formula & system & theory & remark & net Co deposition per ALD cycle at 100 °C [atoms/nm²] & net Co deposition per ALD cycle at 200 °C [atoms/nm²] & net Co deposition per ALD cycle at 300 °C [atoms/nm²] & net Co deposition per ALD cycle at 400 °C [atoms/nm²] \\
\hline
thermal ALD of Co on Co(0001) from Co(acac)2, then O3 & doses: 10 Pa for 2 s then 100 Pa for 10 s, with 5 s purges, acac: acetylacetonate & a mean-field microkinetic model on RPBE//rev-vdW-DF2 (worse than guessing on published processes) & this model missed its lab check; the growth of metal is probably false, as such processes give oxides; the model has no sink for the precursor's carbon, so any that stays limits growth; saturation is unsure, as dense layers rebuild the surface; no growth of Co, with solid Co3O4 favoured; that may be false, as this functional puts deposition too far uphill & 0.00 & 0.00 & 0.00 & 0.00 \\